Calculated properties

Within r2SCAN meta-GGA, Ta2Co3Si (tantalum cobalt silicide) [P6_3/mmc] is found to have a Co NQCC (absolute value) of 13.1 MHz, a highest pure quadrupole resonance frequency of cobalt of 2.58 MHz, a principal EFG component Vzz at the Si site of -2.05 ×10²¹ V/m² and an asymmetry parameter of the electric field gradient at Si of 0.00.
Within r2SCAN meta-GGA, AgPF6 [R-3] is found to have a formation energy relative to the convex hull of 0.0 meV per atom, a cohesive energy per atom of 3.89 eV/atom and a theoretical density of 4.09 g/cm³.